4H-SiC (P63mc), Cl on C's site next to vanadium (V, which isn't a vacancy) on Si's site, on the quasi-cubic site of C and the quasi-cubic site of Si, net spin 1 μB at charge +3 and 2 μB at charge +2 / HSE06 + one-dimensional multiphonon theory (remark: from an extrapolated curve; other routes probably dominate; the repulsion is overstated; such values missed their lab check badly, and real capture can be far faster) / direct multiphonon hole capture cross-section at 300 K, charge state +2 4.7e-22 cm² / direct multiphonon hole capture cross-section at 150 K, charge state +2 1.8e-23 cm² / direct multiphonon hole capture cross-section at 450 K, charge state +2 2.1e-21 cm² / direct multiphonon hole capture coefficient at 300 K for the defect in charge state +2 4.3e-15 cm³/s / apparent activation energy E_σ for hole capture at charge +2, from the cross-section near 300 K 0.10 eV